Calculated properties

crystal  symmetry  case  theory  IP [eV]
Bi2Sb4Te9  C2/m  two-dimensional crystal, 2-layer-thick film  PBEsol+D3  4.66
ordered In0.8Ga0.2P  Imm2  (100) face, slab thickness = 4.1 Å  optB88-vdW  5.39
ZrO2  P42/nmc  (100) surface, 7.2 Å film  DFT-LDA  6.34
Br3CsSr  Pnma  (100) face, slab thickness = 4.2 Å  GGA-PBEsol  6.15